Simulation summary

α-cristobalite SiO2(101) slab bearing 4.9 single silanols (≡Si-OH) per square nanometer of surface, band of the symmetric Si-C stretch of CH3 bonded to Si (mixed with the symmetric Si-O stretch of O bonded to two Si; motion of the slab's own bonds; one mode per cell) at the reacting site after the step O-H* + SiMe3Cl → O-SiMe2Cl* + CH4, 1.6 nm² cell
functional: r²SCAN+rVV10
remark: the product may have lower forms
mean length of the stretching bonds: 1.841 Å
Cartesian force constant between the bond's two atoms (along the bond): 16.4 eV/Å²